First-principles data

1. beta-LiAl (Fd-3m): LDA density of states within about 0.4 eV of the Fermi level 0.167 states/eV per atom